the reaction HCOOH* → CHOH* + O* on Ru(10-15) precovered with 1.8 acac per nm² (1.69 nm² cell, acac: acetylacetonate) was studied in harmonic transition-state theory on rev-vdW-DF2 (remark: this method missed its lab check on clean surfaces' barriers; the barrier may be far too high, as the path may not begin at the reactant's lowest pose; the barrier may be too low, as DFT didn't follow the whole path; any barrier to entering the layer is left out), where its log10 of the probability of reaction per impinging gas molecule at 300 °C, provided the layer does not block it equals 0.0.
*Ir(CH₂CHCH₂)₃ → *Ir(CH₂CHCH₂)₂ + *CH₂CHCH₂ on Ir(111) (CH₂CHCH₂ precoverage 1.9 nm⁻²) (in-plane cell area 1.61 nm²) was studied in harmonic transition-state theory on optB88-vdW//rev-vdW-DF2 (remark: the same calculation in rev-vdW-DF2 missed its lab check on clean surfaces' barriers; any barrier to entering the layer is left out; may be too fast, as any rise to the separated fragments isn't counted), where its log10 of the probability of reaction per impinging gas molecule at 300 °C, provided the layer does not block it equals -0.2.
Within harmonic transition-state theory on optB88-vdW//rev-vdW-DF2, the elementary step CH₃OH(ad) → CH₃O(ad) + H(ad) on acac-modified Rh(211) (ligand density 1.7 nm⁻²) (1.78 nm² cell, acac: acetylacetonate) (remark: the same calculation in rev-vdW-DF2 missed its lab check on clean surfaces' barriers; the barrier may be too high, as the path starts above the reactants' lowest state; any barrier to entering the layer is left out) is found to have a log10 of the probability of reaction per impinging gas molecule at 300 °C, provided the layer does not block it of -0.3.
Within harmonic transition-state theory on rev-vdW-DF2, the reaction NH3* → NH2* + H* on Mo(321) precovered with 2.4 (Cp) per nm² (1.67 nm² cell) (remark: this method missed its lab check on clean surfaces' barriers; the layer has a lower arrangement that the search missed; any barrier to entering the layer is left out) is found to have a log10 of the probability of reaction per impinging gas molecule at 300 °C, provided the layer does not block it of -2.3.